First-principles data

formula & space group & theory & reflectance (λ = 450 nm) [%] & reflectance (λ = 550 nm) [%] & reflectance (λ = 633 nm) [%] & reflectance (λ = 650 nm) [%] \\
\hline
Cu$_{5}$RuSc$_{6}$ & Cmmm, no. 65 & DFT-r2SCAN & 40 & 42 & 42 & 42 \\
ZrCu3Ga & P21/m & DFT-r2SCAN & 49 & 51 & 57 & 57 \\
Sr2ZrPt4Ga3 & P-4m2 & DFT-r2SCAN & 49 & 50 & 52 & 55 \\
Y$_{3}$Ca$_{4}$S$_{8}$ & C2/m, no. 12 & DFT-r2SCAN & 17 & 14 & 11 & 11 \\
Ru$_{3}$MgSi$_{2}$ & P4/mmm, no. 123 & DFT-r2SCAN & 42 & 37 & 32 & 33 \\
Al$_{9}$Rh$_{4}$Sc$_{11}$ & Cmmm, no. 65 & DFT-r2SCAN & 53 & 52 & 55 & 55 \\
AlMg$_{2}$Y & P4/mmm, no. 123 & DFT-r2SCAN & 56 & 55 & 55 & 55 \\
Au$_{2}$IrMg$_{8}$ & C2/m, no. 12 & DFT-r2SCAN & 67 & 59 & 64 & 66 \\
AgCaSr$_{2}$N & P4/mmm, no. 123 & r2SCAN+rVV10 & 32 & 22 & 20 & 19 \\
PtHo & Pnma, no. 62 & DFT-r2SCAN & 48 & 42 & 45 & 46 \\
Ta$_{2}$Hf$_{3}$Ge$_{3}$ & P6$_{3}$/mcm, no. 193 & DFT-r2SCAN & 50 & 54 & 54 & 53 \\
BiInAu$_{2}$ & Pmmn, no. 59 & DFT-r2SCAN & 70 & 75 & 78 & 78 \\
Zr6MoSb2 & P-62m & DFT-r2SCAN & 48 & 53 & 54 & 55 \\
AlAuCu$_{2}$ & Pmmn, no. 59 & DFT-r2SCAN & 39 & 67 & 80 & 81 \\
SnRh$_{5}$Mg$_{2}$Si$_{2}$ & P4/mbm, no. 127 & DFT-r2SCAN & 48 & 55 & 56 & 56 \\
SnInMgSc & Pmmm, no. 47 & DFT-r2SCAN & 56 & 62 & 66 & 66 \\
Sn$_{3}$In$_{3}$RhNi$_{5}$ & Pmm2, no. 25 & DFT-r2SCAN & 39 & 50 & 62 & 64 \\
FeMn$_{3}$V$_{4}$ & Pmmm, no. 47 & DFT-r2SCAN & 49 & 48 & 48 & 48 \\
Ga$_{2}$Ag$_{2}$Ca & P4/nmm, no. 129 & DFT-r2SCAN & 69 & 78 & 81 & 80 \\
Al$_{3}$Sr$_{3}$Si$_{2}$ & Cmcm, no. 63 & DFT-r2SCAN & 46 & 43 & 43 & 43 \\
InY$_{3}$C$_{3}$ & Pmma, no. 51 & DFT-r2SCAN & 39 & 37 & 39 & 40 \\
La4GeSiSe2 & Imma & r2SCAN+rVV10 & 33 & 30 & 31 & 32 \\
ScTe & Fm$\bar{3}$m, no. 225 & r2SCAN+rVV10 & 23 & 10 & 28 & 33 \\
V$_{5}$Si$_{2}$P & I4/mcm, no. 140 & DFT-r2SCAN & 50 & 54 & 54 & 54 \\